According to DFT-HSE06, the silicon-aluminum pair (Si_Ge–Al_Ge) in alpha-quartz germania in P3₁21, no. 152 (charge +1, spin 1, about C1 symmetry, nucleus: O with 1 Al at 1.68 Å and 1 Ge at 1.73 Å, 2.95 Å from the atom with the most spin) has a ¹⁷O principal hyperfine coupling constant (smallest in magnitude) of 1.89 MHz, an intermediate-magnitude principal value of the ¹⁷O hyperfine tensor of -3.49 MHz, a largest-magnitude principal value of the ¹⁷O hyperfine tensor of -18.9 MHz and a core correction A_1c to the ¹⁷O Fermi-contact hyperfine coupling of 7.31 MHz.
At the rev-vdW-DF2 level, an ordered monolayer of the thiol C6HF5S (R-SH → RS* + ½ H2, R = pentafluorophenyl) on bare Ni(111) (3.21 molecules per nm², 2 per cell) (remark: not checked against measurements) shows a monolayer formation energy per molecule from the uncoated substrate and the vapor (negative values favorable) of -1.95 eV, a grafting energy per unit area from the vapour onto the ungrafted surface (negative = favourable) of -6.3 eV/nm² and a substrate work function before coating of 5.36 eV.
According to ωB97X-D3(BJ), the gas-phase ligand exchange Co(Me-amd)2 + AlCl3 → Co(Me-amd)Cl + Al(Me-amd)Cl2 (Me-amd: N,N'-dimethylacetamidinate) has a reaction entropy ΔS_r (298 K, 1 bar) of 16.2 J/(mol K) and a ΔZPVE from reactants to products of 3.4 kJ mol⁻¹.
At the r2SCAN+rVV10//rev-vdW-DF2 level, the reaction ScI3* + Si* → ScI2* + SiI* on Sc/Si-terminated ScSi(010) (axes c < a < b) (remark: the same calculation in rev-vdW-DF2 missed its lab check; no saddle, and the path may rise further) shows a maximum energy along the proposed reaction path, relative to the separately adsorbed reactants of 1.80 eV.